amorphous In-Ga oxide (In:Ga = 1:5), Ga atom (with a share of the trapped electrons; neighbours O at 1.82, 1.86 and 1.91 Å; nearest metal Ga at 2.43 Å; 1.27 Å from the defect) at an O vacancy (charge 0; the missing O was bonded to 1 In and 2 Ga; nearest metals Ga at 1.3 Å, Ga at 1.8 Å, In at 2.4 Å, Ga at 3.3 Å and Ga at 3.6 Å) by LAK on r2SCAN geometries (remark: such values missed their lab check; a learned potential made the glass) → quadrupole coupling C_Q of ⁷¹Ga -23.3 MHz, field-gradient asymmetry η 0.23
amorphous In-Ga oxide (In:Ga = 1:2), Ga atom (with a share of the trapped electrons; neighbours O at 1.83, 1.84 and 1.92 Å; nearest metal In at 2.54 Å; 3.7 Å from the defect) at interstitial H (charge -1; as a hydroxyl; nearest metals Ga at 2.4 Å, Ga at 2.4 Å, Ga at 2.5 Å, In at 2.6 Å and Ga at 3.1 Å) by HSE06 on r2SCAN geometries (remark: such values missed their lab check; a learned potential made the glass; metals trap two of the electrons, and in HSE06 such forms are almost never as stable as charge +1; includes a lasting rearrangement of the glass) → quadrupole coupling C_Q of ⁷¹Ga -13.3 MHz, field-gradient asymmetry η 0.85
Ga-Zn-O in the amorphous phase (Ga:Zn at. ratio 5:1), Ga atom (bonded to 4 O; 3.37 Å from the defect) at an O vacancy holding two H (charge 0; as two H on metals; the missing O was bonded to 3 Ga; nearest metals Ga at 1.8 Å, Ga at 2.1 Å, Ga at 2.2 Å, Ga at 3.1 Å and Zn at 3.4 Å) by LAK on r2SCAN geometries (remark: such values missed their lab check; a learned potential made the glass) → quadrupole coupling C_Q of ⁷¹Ga 7.4 MHz
Ga-Zn-O in the amorphous phase (Ga:Zn at. ratio 2:1), Ga atom (bonded to 4 O; 2.94 Å from the defect) at an O vacancy holding one H (charge -1; as H on metal; the missing O was bonded to 2 Ga and 1 Zn; nearest metals Ga at 1.4 Å, Zn at 1.8 Å, Ga at 2.2 Å, Ga at 3.1 Å and Ga at 3.2 Å) by HSE06 on r2SCAN geometries (remark: such values missed their lab check; a learned potential made the glass; metals trap two of the electrons) → quadrupole coupling C_Q of ⁷¹Ga -9.6 MHz
amorphous In-Ga-Zn oxide (In:Ga:Zn = 1:4:1), Ga atom (bonded to 4 O; 2.92 Å from the defect) at an O vacancy holding two H (charge +2; as one H on metal and a hydroxyl; the missing O was bonded to 1 In, 1 Ga and 1 Zn; nearest metals Ga at 2.0 Å, In at 2.2 Å, Zn at 2.2 Å, Ga at 3.2 Å and Ga at 3.8 Å) by HSE06 on r2SCAN geometries (remark: such values missed their lab check; a learned potential made the glass) → quadrupole coupling C_Q of ⁷¹Ga -13.1 MHz
Ga2O3 (amorphous), Ga atom (bonded to 5 O; 2.87 Å from the defect) at interstitial H (charge -1; as H on metal; nearest metals Ga at 1.7 Å, Ga at 1.8 Å, Ga at 2.6 Å, Ga at 2.9 Å and Ga at 3.2 Å) by DFT (r2SCAN) (remark: such values missed their lab check; a learned potential made the glass; usually not the lowest form at this charge) → quadrupole coupling C_Q of ⁷¹Ga 7.8 MHz, field-gradient asymmetry η 0.69
amorphous multicomponent oxide with In, Ga and Zn cations in a mole ratio of 1:3:6, Ga atom (bonded to 4 O; to 5 O without the defect; 3.27 Å from the defect) at two interstitial H from a split H2 (charge 0; as one H on metal and a hydroxyl; the metals nearest to either H are Zn at 1.7 Å, Zn at 1.8 Å, Ga at 2.3 Å, Zn at 2.5 Å and In at 2.7 Å) by DFT (r2SCAN) (remark: such values missed their lab check; a learned potential made the glass) → quadrupole coupling C_Q of ⁷¹Ga 30.1 MHz, field-gradient asymmetry η 0.87